Simulation summary

formula & symmetry & system & theory & remark & substitution energy E$_{sub}$ [eV] \\
\hline
RuPdGa$_{2}$ & Fm$\bar{3}$m & $\mathrm{Fe_{Ru}}$, on 1 of 8 sublattice sites & DFT (PBEsol) & - & 0.65 \\
Si$_{2}$CGe & Pmc2$_{1}$ & $\mathrm{Al_{Si}}$ (site 1 of 4), on 1 of 16 sublattice sites & hybrid DFT (HSE06) & doubtful: it includes the strain energy of another functional's geometry & -0.65 \\
Zn$_{7}$Se$_{2}$Te$_{5}$ & Cm & $\mathrm{Bi_{Te}}$ (site 1 of 5), on 1 of 15 sublattice sites & r2SCAN+SOC & doubtful: it includes the strain energy of another functional's geometry & 2.03 \\
Ga$_{7}$P$_{4}$As$_{3}$ & Cm & $\mathrm{S_{As}}$ (site 2 of 3), on 1 of 9 sublattice sites & MS-PBEl & doubtful: it includes the strain energy of another functional's geometry & 0.61 \\
Ge7S2Te5 & Cm & As substituting for Te (site 3 of 5), 1 in 15 & PET-OMat-S (machine-learned potential) & - & 0.43 \\
IrCuAl2 & Cmme & Sn substituting for Al (12-fold site), 1 in 24 & r2SCAN+SOC & - & 2.69 \\
chalcopyrite ZnGeAs$_{2}$ & - & $\mathrm{Ir_{Zn}}$, on 1 of 8 sublattice sites & hybrid DFT (HSE06) & doubtful: it includes the strain energy of another functional's geometry & 1.68 \\
Al$_{4}$P$_{2}$AsSb & Amm2 & $\mathrm{Te_{As}}$, on 1 of 6 sublattice sites & GAM & doubtful & 1.13 \\